formula	space group	functional	remark	result
B2 ScAl	#221	DFT (r2SCAN)	metallic, and in good metals electrons carry most of the heat	electronic thermal conductivity by Wiedemann Franz at 300 K 50 W/(m K); bulk over shear modulus 1.75; longitudinal sound speed 6.81 km/s; transverse sound speed 3.88 km/s; mean sound speed 4.31 km/s; Debye temperature 480 K; minimum lattice thermal conductivity 1.1 W/(m K)
Sr₃Pd₄Si₂	#12	DFT (r2SCAN)	-	elastic constant (C44) 26.8 GPa; elastic constant (C55) 23.1 GPa; elastic constant (C66) 12.6 GPa; elastic constant (C15) -6.0 GPa; elastic constant (C25) -9.9 GPa; elastic constant (C35) 5.0 GPa
Li₄TlSbO₆	#12	DFT (r2SCAN)	-	formation energy -1.75 eV/atom
Sc₂Pd₅Pt	#55	DFT (r2SCAN)	-	mean Bader charge (Sc) 1.67 e; mean Bader charge (Pd) -0.50 e; mean Bader charge (Pt) -0.86 e